Computed values

Formula  Space group  Theory  Result
orthorhombic yttrium manganite  -  r²SCAN+U  pressure derivative of the band gap -27.5 meV/GPa; theoretical band gap volume deformation potential 4.68 eV; theoretical hydrostatic deformation potential of the lowest direct gap (dE/d ln V) 4.66 eV; volume scaling exponent of the magnetic moment 0.16; bulk modulus B 170 GPa
CuCr2O4H  P-6m2  r²SCAN+U  effective mass of conduction electrons within the a–b plane 1.5 m_0; electron effective mass along c 2.0 m_0
NaHF2  R-3m  DFT (r2SCAN)  bulk modulus divided by modulus of rigidity 3.74; speed of longitudinal sound waves 4.83 km/s; speed of sound (transverse waves) 2.14 km/s; average sound velocity 2.42 km/s; Θ_D 318 K; minimum lattice contribution to the thermal conductivity 0.99 W/mK
CaPtGa₃  Cmcm  DFT (r2SCAN)  theoretical VBM–CBM gap 0.00 eV